When Cl1 F1 H8 N2 [No. 216] is calculated with DFT-PBEsol, the static dielectric constant is 29.8. When NaLi2MoO3F3 [R3] is calculated with DFT-PBEsol, the static dielectric constant is 8.3. We ran N12 on Ba2MgS2I2 [I4/mmm] and found that its static dielectric constant is 12.2. We ran DFT-PBEsol on BeZnS2 [Pmn21] and found that its static dielectric constant is 8.3.